{"formula": "bismuth oxyselenide (Bi2O2Se)", "sg": "I4/mmm", "case": "under +2.4% shear between [100] and [001]", "xc": "PET-OMat-S (machine-learned potential)", "strain energy per atom [meV per atom]": 0.305, "τ_shear [GPa]": 0.215}
{"formula": "rutile SnO2", "sg": "P42/mnm", "case": "+3% biaxial strain in the (100) plane, other dimensions held", "xc": "PET-OMAD-S+D3(BJ) (machine-learned potential)", "strain energy per atom [meV per atom]": 28.55, "mean in-plane stress (negative in compression) [GPa]": 11.88}
{"formula": "AuCuAl2Se4", "sg": "I-4", "case": "+3.38% shear strain between [100] and [001]", "xc": "DFT-r2SCAN", "strain energy per atom [meV per atom]": 1.025, "τ_shear [GPa]": 0.566}
{"formula": "LaTe2", "sg": "C2/m", "case": "+1.5% uniaxial strain along [100]", "xc": "DFT-PBEsol", "strain energy per atom [meV per atom]": 0.263, "uniaxial tensile stress (negative in compression) [GPa]": 0.158}